InAl3N3As [P3m1], biaxially strained by +3% in the ordered crystal's own (0001) plane
functional: PBEsol
lattice constant a: 3.481 Å
lattice constant c: 11.24 Å